{"compound": "LaYH4", "space_group": "P4/mmm", "system": "superlattice with 1/1 periodicity", "method": "BEEF-vdW", "DOS within ~0.4 eV of E_F [states/eV per atom]": 0.294, "Drude ħω_p (rms average over x, y and z) [eV]": 3.802, "basal-plane Drude plasma energy ħω_p [eV]": 3.790, "Drude plasma energy ħω_p along the c axis [eV]": 3.825, "product of resistivity and electron mean free path, averaged over directions [10⁻¹⁶ Ω m²]": 17.43, "in-plane ρλ product [10⁻¹⁶ Ω m²]": 17.17}